{"formula": "BaPdZn", "sg": "P4/nmm", "xc": "PBEsol", "calculated density [g/cm^3]": 6.87, "density of states at the Fermi level [per eV per atom]": 0.44}
{"formula": "NbRh₄Zn₂Ga", "sg": "P4/mmm", "xc": "r2SCAN", "calculated density [g/cm^3]": 10.49, "E_coh per atom [eV/atom]": 4.90, "density of states at the Fermi level [per eV per atom]": 0.243}